DFT results

gas-phase reaction S(OEt)2 → SH(OEt) + MeCHO
functional: transition-state theory on CCSD(T)//PBE0-D3(BJ)
remark: not checked against measurements
log10(k∞/s⁻¹) at 200 °C: -11.1
log10(k∞/s⁻¹) at 300 °C: -6.8
log10(k∞/s⁻¹) at 400 °C: -3.8

non-crystalline Si3N4 with 4.3 surface NH2 and 4.3 surface NH per square nanometer, reaction [C2H3O2]* + HfCp(OMe)3 → OMe* + [C2H3O2]Hf(C5H5)(OMe)2 (HfCp(OMe)3 = (cyclopentadienyl)trimethoxohafnium) at a full inhibitor layer of acetic acid (bound by AcOH + NH2* → C2H3O2* + NH3; 4.3 per nm²), 1.16 nm² cell, gas at 10 Pa
functional: transition-state theory on optB88-vdW//r2SCAN+rVV10
remark: not checked against measurements; a higher saddle may lie on the way; from a constrained structure, not a true saddle; its edge-sharing tetrahedra may be unusually reactive; one patch of a glass that a learned potential made; the slab has a lower form; with estimated vibrations
log10 of the surface reaction rate constant relative to the adsorbed state, k in s⁻¹, T = 250 °C: -0.9

SiH2OCH(CH2N(CH3)2)(CH3)/Si-terminated NiSi2(111)
functional: RPBE//rev-vdW-DF2
remark: the same calculation in rev-vdW-DF2 missed its lab check
ΔE_f (references: CH4(g), NH3(g), H2O(g), SiH4(g), H2(g)): 5.22 eV

gas-phase reaction ZrCl3(NEtMe) → ZrCl3(NHMe) + C2H4
functional: CCSD(T)//PBE0-D3(BJ)
remark: not checked against measurements
enthalpy change of the reaction at 298 K: 88.6 kJ/mol

the gas-phase reaction AlMe2(OEt) → AlMe2(OH) + C2H4
functional: PBE0-D3(BJ)
remark: not checked against measurements
enthalpy change of the reaction at 298 K: 65.0 kJ/mol
reaction entropy ΔS_r (298 K, 1 bar): 149 J/(mol K)

pseudomorphic Ti on Au(100)
functional: rev-vdW-DF2
remark: the same calculation in r2SCAN+rVV10 missed its lab check on wetting
ΔE per atom for adding monolayer 1 from unstrained bulk metal (< 0 for wetting): 0.23 eV
film growth energy per atom for monolayer 2, referenced to the relaxed bulk metal: -0.56 eV
film growth energy per atom for monolayer 3, referenced to the relaxed bulk metal: 0.11 eV
surface energy change Δγ at 1 ML, with the film metal referenced to its bulk: 0.43 J/m2
adsorption energy per atom of the first monolayer, free-atom reference (positive = exothermic): 5.16 eV
energy per film atom to move the first monolayer from on top of the substrate to just below its top layer: -1.35 eV

monoclinic HfO2 (P21/c), interstitial W, charge +3, spin 1/2, about C1 symmetry, nucleus: O with 1 W at 2.05 Å and 4 Hf at 2.13 to 2.51 Å, 2.05 Å from the atom with the most spin
functional: HSE06 hybrid DFT
¹⁷O A-tensor eigenvalue of smallest magnitude: -0.23 MHz
¹⁷O HFC principal value A_ii (second largest in magnitude): -1.20 MHz
¹⁷O principal hyperfine coupling constant (largest in magnitude): -16.6 MHz
core correction A_1c to the ¹⁷O Fermi-contact hyperfine coupling: 3.39 MHz

bare ruthenium(0001), reaction [CHO2]* + Ru(tmm)(CO)3 → [CHO2]Ru(tmm)(CO)2* + CO (Ru(tmm)(CO)3 = tricarbonyl(trimethylenemethane)ruthenium) at a full inhibitor layer of HCOOH (bound by HCOOH → CHO2* + ½ H2; 7.6 per nm²), 1.57 nm² cell
functional: optB88-vdW//r2SCAN+rVV10
remark: not checked against measurements
reaction energy with the products still adsorbed, referenced to the separated reactants: 0.84 eV
reaction energy from the separated reactants to the separated products: 1.10 eV